ZnIn2SnO6 in R3 / MACE-MPA-0 (machine-learned potential) / formation energy: -1.69 eV/atom
BeCaO2 in I-42d / DFT (r2SCAN) / formation energy: -2.94 eV/atom
Pb2LaTaO6 in R-3 / hybrid DFT (HSE06) / formation energy: -2.39 eV/atom
Sc2CuInO5 in P3m1 / r²SCAN+rVV10 / formation energy: -2.52 eV/atom
Ti3Pt2NiSi3 in Cc / DFT (PBEsol) / formation energy: -0.91 eV/atom
Hg2SeTe in Cm / revTPSS (remark: doubtful: it includes the strain energy of another functional's geometry) / formation energy: -0.11 eV/atom
CdAl4P4Se in R3m / DFT (r2SCAN) / formation energy: -0.72 eV/atom
Bi4Sb2Se9 in Cm / DFT (LDA) / formation energy: -0.37 eV/atom
Ti6AlGa2N3 in C2/c / PET-OMat-S (machine-learned potential) / formation energy: -1.18 eV/atom
InAl3SbAs3 in P3m1 / DFT (PBEsol) / formation energy: -0.26 eV/atom
MgHg5S3Te3 in P3m1 / MACE-MPA-0 (machine-learned potential) / formation energy: -0.28 eV/atom
ZnLi7 in Fm-3m / AM05 / formation energy: 0.00 eV/atom
Ta4InSnC2 in P-6m2 / WC (remark: doubtful: it includes the strain energy of another functional's geometry) / formation energy: -0.44 eV/atom
Fr2ZnCdAs2 in P-6m2 / DFT (r2SCAN) / formation energy: -0.47 eV/atom
Fe6Pd5Ni in Immm / PET-OMat-S (machine-learned potential) / formation energy: -0.05 eV/atom
CsK4LiBi2 in P3m1 / MACE-MPA-0 (machine-learned potential) / formation energy: -0.32 eV/atom
EuNi2In2 in C2/m / PET-OMat-S (machine-learned potential) / formation energy: -0.32 eV/atom
Ti2NbAl9 in C2/m / DFT (PBEsol) / formation energy: -0.42 eV/atom
YNi2O6 in P-31m / RPA@r²SCAN / formation energy: -1.48 eV/atom
BaSrSn2H12 in R-3m / DFT (PBEsol) / formation energy: -0.06 eV/atom
Sc4RhAg3 in P4/mmm / DFT (r2SCAN) / formation energy: -0.47 eV/atom
Zr4Ti2WBi in Amm2 / hybrid DFT (HSE06) / formation energy: 0.00 eV/atom
Rb2CaCl2I2 in I4/mmm / PET-MAD-S 1.6 (machine-learned potential) / formation energy: -2.26 eV/atom
Sn6Pb2O in P-3m1 / DFT (r2SCAN) (remark: doubtful: it includes the strain energy of another functional's geometry) / formation energy: 0.02 eV/atom